Computed values

Ga5Al3Se4S4 [P3m1], Te substituting for S (site 1 of 4), 1 in 12 by GW (G0W0@r2SCAN) → computed largest gap near EF 1.848 eV, computed highest occupied to lowest unoccupied eigenvalue gap 1.848 eV
SnHfSe2Te2(100) surface [C2/m], 6.2 Å thick by WC → density of states within about 0.2 eV of the Fermi energy 0.304 states/eV per atom
LaAuGa2 [R-3m] by r2SCAN → density of states within about 0.4 eV of the Fermi energy 0.432 states/eV per atom
Au7Ag5 [C2/m], Zn substituting for Ag (next to 5 Ag and 7 Au), 1 in 15 by HSE06 (remark: doubtful) → density of states within about 0.4 eV of the Fermi energy 0.202 states/eV per atom